First-principles data

compound  space group  case  functional  remark  result
freestanding (100)-oriented tetragonal Hf0.5Zr0.5O2 (P42/nmc) thin film with a thickness of 8 cation layers  -  orientation given in the axes of a 3.6 × 3.6 × 5.2 Å cell, Hf planes alternating with Zr planes, 4 H2O per surface, in-plane cell area 37 Å²  one-shot HSE06 on r²SCAN+rVV10 orbitals and geometries  the same calculation in r2SCAN+rVV10 missed its lab check; the bare film is only metastable; it may have no barrier to the lower form; only metastable  adsorption energy per H2O relative to the bare film (negative if favorable) -1.116 eV
α-Al2O3  R-3c  Fe_i defect, total magnetic moment 2 μB for q = +2 and 3 μB for q = +1, metastable configuration at q = +2  r²SCAN + one-dimensional multiphonon theory with HSE06 coupling  a lower electronic state was found; from an extrapolated curve; other routes probably dominate; depends on where the coupling is taken; such values missed their lab check badly, and real capture can be far faster  electron capture cross section by direct multiphonon emission at 300 K for the defect in charge state +2 6.7e-20 cm²